First-principles data

Pb5SnS6 (P2/m), (110) surface, 7.2 Å film by r²SCAN -> ionization potential (IP) 5.17 eV